| Formula | Case | Functional | Remark | Result |
|---|---|---|---|---|
| Zn-doped BAs (F-43m, 6.25% of B sites substituted, 2.3×10²¹ cm⁻³) | periodic array of neutral dopants, at the undoped r2SCAN lattice, no spin-orbit coupling | LAK on r2SCAN geometries | not checked against measurements; the Fermi level is uncertain | ε$_{v}$ − ε$_{F}$ 0.505 eV; depth of the Fermi level below the CBM 1.951 eV |
| CdTe (space group F-43m) doped with 9.0×10²⁰ cm⁻³ Na occupying 6.25% of the Cd sublattice | periodic array of neutral dopants, at the undoped r2SCAN+rVV10 lattice, no spin-orbit coupling | TASK on r2SCAN geometries | not checked against measurements | Fermi energy measured down from the top of the valence band in the dopant-free host with as many holes and a uniform neutralizing background 0.198 eV |
| GaAlAs$_{2}$ (space group P-4m2) with 12.5% of the Ga atoms replaced by Cd (1.4×10²¹ cm⁻³) | ordered alloy, periodic array of neutral dopants, at the undoped r2SCAN lattice, no spin-orbit coupling | HSE06 on r2SCAN geometries | not checked against measurements | ε$_{v}$ − ε$_{F}$ 0.253 eV; depth of the Fermi level below the CBM 2.087 eV |
| Hg-doped InAs (F-43m, 6.25% of In sites substituted, 1.1×10²¹ cm⁻³) | periodic array of neutral dopants, at the undoped r2SCAN+rVV10 lattice, no spin-orbit coupling | r²SCAN | not checked against measurements | Fermi energy measured down from the top of the valence band in the dopant-free host with as many holes and a uniform neutralizing background 0.280 eV |
| GaAlAs$_{2}$:Cd (P-4m2, [Cd] = 3.4×10²⁰ cm⁻³, 3.12% of Ga sites) | ordered alloy, periodic array of neutral dopants, at the undoped r2SCAN lattice, no spin-orbit coupling | TASK on r2SCAN geometries | not checked against measurements | ε$_{v}$ − ε$_{F}$ 0.115 eV; depth of the Fermi level below the CBM 2.061 eV |
| InSb (space group F-43m) doped with 9.0×10²⁰ cm⁻³ Si occupying 6.25% of the Sb sublattice | periodic array of neutral dopants, at the undoped r2SCAN+rVV10 lattice, no spin-orbit coupling | LAK on r2SCAN geometries | not checked against measurements | ε$_{v}$ − ε$_{F}$ 0.298 eV; depth of the Fermi level below the CBM 0.646 eV |
| GaSb (space group F-43m) doped with 5.5×10²⁰ cm⁻³ Zn occupying 3.12% of the Ga sublattice | periodic array of neutral dopants, at the undoped r2SCAN+rVV10 lattice, no spin-orbit coupling | TASK on r2SCAN geometries | not checked against measurements | Fermi energy measured down from the top of the valence band in the dopant-free host with as many holes and a uniform neutralizing background 0.272 eV |
| InAs (space group F-43m) doped with 5.6×10²⁰ cm⁻³ Sn occupying 3.12% of the As sublattice | periodic array of neutral dopants, at the undoped r2SCAN+rVV10 lattice, no spin-orbit coupling | TASK on r2SCAN geometries | not checked against measurements | Fermi energy measured down from the top of the valence band in the dopant-free host with as many holes and a uniform neutralizing background 0.187 eV |
| SiGe (F-43m) with Be on 6.25% of the Ge sites (1.5×10²¹ cm⁻³) | ordered alloy, periodic array of neutral dopants, at the undoped r2SCAN lattice, no spin-orbit coupling | TASK on r2SCAN geometries | not checked against measurements | Fermi level depth below the valence band maximum (undoped host, rigid-band approximation, same hole concentration) 0.744 eV; density of states at E$_{F}$ with the host bands unperturbed and E$_{F}$ shifted to give the same hole concentration 7e+21 per eV per cm³ |
| 2H-WSe$_{2}$ (space group P63/mmc) doped with 2.0×10²¹ cm⁻³ antimony occupying 6.25% of the selenium sites | bulk layered crystal, periodic array of neutral dopants, at the undoped r2SCAN+rVV10 lattice, no spin-orbit coupling | HSE06 on r2SCAN+rVV10 geometries | not checked against measurements; the sampled k-points may miss some valleys | Fermi energy measured down from the top of the valence band in the dopant-free host with as many holes and a uniform neutralizing background 0.478 eV |
| GaAlAs2 (P-4m2) with Be on 3.12% of the Ga sites (3.4×10²⁰ cm⁻³) | ordered alloy, periodic array of neutral dopants, at the undoped r2SCAN lattice, no spin-orbit coupling | LAK on r2SCAN geometries | not checked against measurements | Fermi energy measured down from the top of the valence band in the dopant-free host with as many holes and a uniform neutralizing background 0.120 eV |
| InAlP$_{2}$ (space group P-4m2) with 12.5% of the Al atoms replaced by Be (1.4×10²¹ cm⁻³) | ordered alloy, periodic array of neutral dopants, at the undoped r2SCAN lattice, no spin-orbit coupling | r²SCAN | not checked against measurements | Fermi energy measured down from the top of the valence band in the dopant-free host with as many holes and a uniform neutralizing background 0.294 eV |